Calculated properties

r2SCAN meta-GGA gives the neutral ruthenium vacancy in WC-type RuB (Ru-rich) an unrelaxed E_form of 4.22 eV and a change in total magnetic moment of 0.0 μ_B. r2SCAN meta-GGA gives the neutral silver vacancy in FeAgCa2O3Se (P4/nmm) (Ag-rich) (remark: Another defect let the crystal relax to a form that is 8 meV per atom lower, so the crystal is unstable at 0 K, and these numbers are for the undistorted form) an unrelaxed E_form of 0.59 eV. r2SCAN+rVV10 gives the neutral arsenic vacancy in CaAs (P-62m) (site 2e at 0 0 0.29, As-rich) an unrelaxed E_form of 2.29 eV. r2SCAN meta-GGA predicts that a neutral Sr vacancy in Sr2Ta2O7 (Cmc21) (site 4a at 0 0.05 0, Sr-rich) has an unrelaxed E_form of 10.68 eV.